Computed values

Crystal; Case; Theory; Remark; F 1s core ionization energy (relative to the vacuum level of the surface with no adsorbate, calibrated using one experimental peak) [eV]
bare m-HfO2(001) surface; F atom (bonded to Hf of the surface) of reacted F2 (split into 2 × F (on Hf)), 0.95 nm⁻² coverage; PBEsol ΔSCF on r2SCAN+rVV10 geometries; "its lab check passed, but had no case like this; the surface is metastable, as it has a lower form; other products may be lower"; 689.92
amorphous SiO2 with 2.1 OSiMe3 and 2.1 OH per nm²; "F atom (bonded to Mo; one of 6 alike) of intact adsorbed MoF6, coverage 0.69 per nm²"; PBEsol ΔSCF on r2SCAN+rVV10 geometries; "its lab check passed, but had no case like this; one small patch, and a learned potential made the glass; the surface is metastable, as it has a lower form; at best metastable, as a reacted form is lower; less sure, as electrons probably drifted into a level that the hole pulls down"; 690.79
anatase TiO2(101) fluorinated to 5.2 terminal and 5.2 bridging F per nm²; "surface F atom (bonded to Si of the adsorbate; 1.3 Å above the adsorbate-free surface's top heavy atom) beside reacted SiH2I2 (split into FH2ISi (with F from the slab, with no bond to the surface) and I (on Ti)), 0.86 nm⁻² coverage"; PBEsol ΔSCF on r2SCAN+rVV10 geometries; "its lab check passed, but had no case like this; other products may be lower"; 692.10
AlN(0001) with 75% F coverage relative to the top-layer Al sites; "surface F atom (bonded to Al; level with the adsorbate-free surface's top heavy atom; one of 5 alike) beside intact adsorbed WF6, 1.00 nm⁻² coverage"; PBEsol ΔSCF on r2SCAN+rVV10 geometries; "its lab check passed, but had no case like this; the slab has an unscreened polarization field; the slab's own field lowers the top's lines by roughly 0.55 eV against the substrate's; a bond of the surface opens"; 690.14
bare MgO(100); F atom (bonded to Cl) of intact adsorbed ClF3, coverage 0.71 per nm²; HSE06 ΔSCF on r2SCAN+rVV10 geometries; "its lab check passed, but had no case like this; at best metastable, as a reacted form is lower; less sure, as electrons probably drifted into a level that the hole pulls down"; 688.34
bare β-Ga2O3(010); "F atom (in F5W; bonded to W; F-W 1.86 Å) of reacted WF6 (split into F5W (on Ga and O) and F (on Ga)), coverage 0.73 per nm²"; HSE06 ΔSCF on r2SCAN+rVV10 geometries; "its lab check passed, but had no case like this; the surface is metastable, as it has a lower form; other products may be lower; less sure, as electrons probably drifted into a level that the hole pulls down"; 690.69
Si(100)-(2×1), with one F on each dimer atom; "surface F atom (bonded to Si, and to Al of the adsorbate; level with the adsorbate-free surface's top heavy atom) beside intact adsorbed AlEt3, coverage 0.85 per nm²"; HSE06 ΔSCF on r2SCAN+rVV10 geometries; "its lab check passed, but had no case like this; at best metastable, as a reacted form is lower"; 692.36
bare (0001) face of beta-Si3N4; "F atom (in BF2; bonded to B, and to Si of the surface) of reacted BF3 (split into BF2 (on N and Si) and F (on Si)), 0.67 nm⁻² coverage"; HSE06 ΔSCF on r2SCAN+rVV10 geometries; "its lab check passed, but had no case like this; the surface is metastable, as it has a lower form; other products may be lower"; 694.67